Computed values

## orthorhombic lanthanum gallium oxide (space group #62), +4.5% shear strain between [001] and [010]
PET-MAD-S 1.6 (machine-learned potential) results
remark: without LO-TO splitting
top zone-centre optical mode: 696 cm⁻¹

## Li$_{4}$CaBi$_{2}$ (space group #166)
r²SCANh results
calculated bandgap energy: 1.30 eV

## GaBP$_{2}$ (space group #115), +1.6% uniaxial strain along [100]
PBEsol on HSE06 bands + SOC results
one-third of the trace of the electron mobility tensor at 300 K: 1094 cm² V⁻¹ s⁻¹
μ$_{n}$ (⊥ stress, avg., 300 K): 1231 cm² V⁻¹ s⁻¹

## BaRh2Cu (space group R-3m)
HSE results
softest optical mode frequency at q = 0 (negative if unstable): 43.04 cm⁻¹

## Si$_{4}$C$_{3}$Ge (space group #25), at 6 GPa
LDA results
volume per atom: 11.7 Å³ per atom

## TaPt$_{8}$ (space group #139)
GGA-PBEsol results
electronic density of states near the Fermi level (within about 0.2 eV): 0.855 states/eV per atom
polycrystalline shear modulus in the Voigt-Reuss-Hill approximation: 99.50 GPa
Young's modulus E in the Hill approximation: 267.6 GPa
elastic stiffness c11: 421.7 GPa
elastic stiffness c12: 194.6 GPa
elastic stiffness c13: 242.2 GPa

## gallium orthotantalate (space group #65)
r²SCAN results
unit-cell parameter a: 6.472 Å
unit-cell parameter b: 6.667 Å
unit cell dimension c: 3.025 Å
density: 8.005 g cm⁻³
mean nearest-neighbor separation: 1.977 Å

## ScAgSe$_{2}$ (space group #156)
GGA-PBEsol results
softest optical mode frequency at q = 0 (negative if unstable): 59.71 cm⁻¹
average ε$_{∞}$: 10.47
n$_{avg}$ (long-wavelength limit, mean over directions): 3.236

## Cd6Te5Se (space group Cm), +0.75% biaxial strain in the (010) plane
bond-order (force field) results
strain energy E$_{s}$: 0.747 meV atom⁻¹
mean in-plane stress (negative in compression): 0.490 GPa

## Ca$_{2}$Ga$_{3}$Ge (space group #8)
r²SCAN+D3(BJ) results
volume per atom: 20.7 Å³ per atom

## La$_{2}$PtAl (space group #38)
r²SCAN results
electronic density of states near the Fermi level (within about 0.2 eV): 1.109 states/eV per atom
⟨v$_{F}$⟩: 2.430 10⁵ m/s
orientationally averaged unscreened plasma frequency: 3.011 eV
direction-averaged ρλ: 16.30 10⁻¹⁶ Ω m²

## MnRhPtGa (space group #216), on the lattice of MnRhPtAl
PBEsol+DMFT results
largest local d moment surviving at long times in the paramagnet: 3.903 μB
maximum short-time (τ = 0) d-shell moment: 4.009 μB

## Mg2Ag2PdSn (space group Cm)
r²SCAN results
volume per atom: 17.9 Å³ per atom

## Na$_{2}$PdF$_{3}$Br (space group #38)
GGA-PBEsol results
softest optical mode frequency at q = 0 (negative if unstable): -46.74 cm⁻¹

## Pd2Ni (space group I4/mmm), +3% uniaxial strain along [001]
r²SCAN results
remark: doubtful: the result may have an error that comes from the set-up or the analysis
softest optical mode frequency at q = 0 (negative if unstable): -61.45 cm⁻¹

## ordered Ga$_{2}$GeTe$_{0.5}$Se$_{0.5}$ (space group #82)
GGA-PBEsol results
polycrystalline shear modulus in the Voigt-Reuss-Hill approximation: 30.95 GPa
Young's modulus E in the Hill approximation: 77.99 GPa
highest zone-center phonon frequency of the computed cell: 287.5 cm⁻¹
Ga$_{2}$GeTe–Ga$_{2}$GeSe mixing energy (I-42d endmembers as reference): 7.732 meV atom⁻¹
VRH Poisson's ratio: 0.260
v$_{L}$ (polycrystal): 4.261 km s⁻¹